Computed values

compound & symmetry & theory & result \\
\hline
Rb$_2$U$_3$O$_{20}$I$_4$ & No. 2 & r²SCAN & stiffness matrix element C$_{11}$ 89.2 GPa; stiffness matrix element C$_{12}$ 9.0 GPa; stiffness matrix element C$_{13}$ 14.4 GPa; stiffness matrix element C$_{22}$ 28.2 GPa; stiffness matrix element C$_{23}$ 11.7 GPa; stiffness matrix element C$_{33}$ 35.3 GPa \\
EuKGeS$_4$ & No. 4 & r2SCAN+rVV10 & stiffness matrix element C$_{11}$ 65.7 GPa; stiffness matrix element C$_{12}$ 18.5 GPa; stiffness matrix element C$_{13}$ 12.2 GPa; stiffness matrix element C$_{22}$ 33.2 GPa; stiffness matrix element C$_{23}$ 15.2 GPa; stiffness matrix element C$_{33}$ 38.4 GPa \\
RhSeF & No. 12 & r2SCAN+rVV10 & stiffness matrix element C$_{44}$ 41.3 GPa; stiffness matrix element C$_{55}$ 31.2 GPa; stiffness matrix element C$_{66}$ 17.6 GPa; stiffness matrix element C$_{15}$ -21.1 GPa; stiffness matrix element C$_{25}$ -5.6 GPa; stiffness matrix element C$_{35}$ -27.8 GPa \\
apatite-type barium vanadate chloride & - & r²SCAN & stiffness matrix element C$_{11}$ 92.6 GPa; stiffness matrix element C$_{12}$ 35.5 GPa; stiffness matrix element C$_{13}$ 44.7 GPa; stiffness matrix element C$_{33}$ 123 GPa; stiffness matrix element C$_{44}$ 29.0 GPa \\
ZnNiMn & No. 44 & r²SCAN & stiffness matrix element C$_{11}$ 183 GPa; stiffness matrix element C$_{12}$ 136 GPa; stiffness matrix element C$_{13}$ 82.9 GPa; stiffness matrix element C$_{22}$ 168 GPa; stiffness matrix element C$_{23}$ 129 GPa; stiffness matrix element C$_{33}$ 179 GPa \\
Cu$_3$Ba$_2$O$_4$Br$_2$ & No. 139 & r²SCAN & stiffness matrix element C$_{11}$ 165 GPa; stiffness matrix element C$_{12}$ 72.9 GPa; stiffness matrix element C$_{13}$ 29.0 GPa; stiffness matrix element C$_{33}$ 43.1 GPa; stiffness matrix element C$_{44}$ 14.8 GPa; stiffness matrix element C$_{66}$ 32.3 GPa \\
RhCs$_3$Cl$_6$ & No. 12 & r2SCAN+rVV10 & stiffness matrix element C$_{44}$ 8.5 GPa; stiffness matrix element C$_{55}$ 12.8 GPa; stiffness matrix element C$_{66}$ 3.3 GPa; stiffness matrix element C$_{15}$ 7.3 GPa; stiffness matrix element C$_{25}$ -7.2 GPa; stiffness matrix element C$_{35}$ -4.0 GPa \\
CaLiP$_3$O$_9$ & No. 2 & r²SCAN & stiffness matrix element C$_{24}$ -8.9 GPa; stiffness matrix element C$_{25}$ 4.5 GPa; stiffness matrix element C$_{26}$ 0.5 GPa; stiffness matrix element C$_{34}$ -5.2 GPa; stiffness matrix element C$_{35}$ 11.9 GPa; stiffness matrix element C$_{36}$ 6.3 GPa \\
AlCu$_2$La & No. 194 & r²SCAN & stiffness matrix element C$_{11}$ 151 GPa; stiffness matrix element C$_{12}$ 59.0 GPa; stiffness matrix element C$_{13}$ 47.3 GPa; stiffness matrix element C$_{33}$ 104 GPa; stiffness matrix element C$_{44}$ 5.8 GPa \\
SnCuLu & No. 194 & r²SCAN & stiffness matrix element C$_{11}$ 177 GPa; stiffness matrix element C$_{12}$ 80.5 GPa; stiffness matrix element C$_{13}$ 54.6 GPa; stiffness matrix element C$_{33}$ 91.2 GPa; stiffness matrix element C$_{44}$ 58.1 GPa \\
SnAuPtPd & No. 216 & r²SCAN & stiffness matrix element C$_{11}$ 169 GPa; stiffness matrix element C$_{12}$ 171 GPa; stiffness matrix element C$_{44}$ 52.6 GPa \\
Ir$_6$CrW & No. 187 & r²SCAN & stiffness matrix element C$_{11}$ 643 GPa; stiffness matrix element C$_{12}$ 204 GPa; stiffness matrix element C$_{13}$ 188 GPa; stiffness matrix element C$_{33}$ 657 GPa; stiffness matrix element C$_{44}$ 148 GPa \\
GaCu$_3$Pd$_4$ & No. 139 & r²SCAN & stiffness matrix element C$_{11}$ 284 GPa; stiffness matrix element C$_{12}$ 85.1 GPa; stiffness matrix element C$_{13}$ 156 GPa; stiffness matrix element C$_{33}$ 214 GPa; stiffness matrix element C$_{44}$ 94.3 GPa; stiffness matrix element C$_{66}$ 11.3 GPa \\
AgLaBaS$_3$ & No. 63 & r2SCAN+rVV10 & stiffness matrix element C$_{11}$ 110 GPa; stiffness matrix element C$_{12}$ 37.7 GPa; stiffness matrix element C$_{13}$ 27.3 GPa; stiffness matrix element C$_{22}$ 71.9 GPa; stiffness matrix element C$_{23}$ 31.4 GPa; stiffness matrix element C$_{33}$ 93.9 GPa \\
IrSrBaGe & No. 160 & r2SCAN+rVV10 & stiffness matrix element C$_{11}$ 69.5 GPa; stiffness matrix element C$_{12}$ 36.3 GPa; stiffness matrix element C$_{13}$ 6.6 GPa; stiffness matrix element C$_{33}$ 35.2 GPa; stiffness matrix element C$_{44}$ 2.4 GPa; stiffness matrix element C$_{14}$ 1.0 GPa \\
Pt$_3$RhNb$_4$ & No. 12 & r²SCAN & stiffness matrix element C$_{11}$ 444 GPa; stiffness matrix element C$_{12}$ 177 GPa; stiffness matrix element C$_{13}$ 138 GPa; stiffness matrix element C$_{22}$ 329 GPa; stiffness matrix element C$_{23}$ 223 GPa; stiffness matrix element C$_{33}$ 374 GPa \\